LuYN2 (R-3m)
functional: r²SCAN
net spin moment: 0.00 Bohr magnetons per atom

tetragonal CaGe₂F₆ (P4₂/m)
functional: GGA-PBE
net spin moment: 0.00 Bohr magnetons per atom